{"compound": "TiCl4 adsorbed on OH-terminated 4H-SiC(0001), with one OH on each top Si atom", "system": "coverage 1.02 per nm², intact", "method": "RPBE-D3//r2SCAN+rVV10", "remark": "not checked against measurements; an idealized termination", "ΔE_ads (negative means binding) [eV]": -0.39}
{"compound": "the gas-phase oxidative addition IrCp(CO) + NH3 → IrH(NH2)Cp(CO)", "method": "transition-state theory with Eckart tunneling on PBE0-D3(BJ)//ωB97X-D3(BJ)", "remark": "the same calculation in ωB97M-V missed its lab check on rates; needs a change of spin, so may be far slower; overstated, as the saddle lies below the reactants; may be far slower at low pressure; strong spin-orbit coupling is left out", "singlet-channel log₁₀[k_∞(100 °C)/(cm³ molecule⁻¹ s⁻¹)]": -9.3, "singlet-channel log₁₀[k_∞(200 °C)/(cm³ molecule⁻¹ s⁻¹)]": -9.4, "singlet-channel log₁₀[k_∞(300 °C)/(cm³ molecule⁻¹ s⁻¹)]": -9.9, "singlet-channel log₁₀[k_∞(400 °C)/(cm³ molecule⁻¹ s⁻¹)]": -10.4}
{"compound": "bare Ru(0001) surface", "system": "tetrakis(dimethylamido)hafnium adsorbed on a full inhibitor layer of HCOOH (bound by HCOOH → CHO2* + ½ H2; 7.6 per nm²), 1.57 nm² cell", "method": "transition-state theory on optB88-vdW//r2SCAN+rVV10", "remark": "not checked against measurements; with estimated vibrations", "Arrhenius activation energy of molecular desorption at 250 °C [eV]": 1.00, "lg(k_des/s⁻¹), molecular desorption, T = 150 °C": 7.1, "lg(k_des/s⁻¹), molecular desorption, T = 250 °C": 9.5, "lg(k_des/s⁻¹), molecular desorption, T = 350 °C": 11.0}
{"compound": "surface reaction CH3CH2CH2_ads → CH3CHCH2_ads + H_ads on CoAl(110), Al/Co termination", "method": "optB88-vdW//rev-vdW-DF2", "remark": "not checked against measurements", "reaction energy for separately adsorbed reactants and products [eV]": -0.67}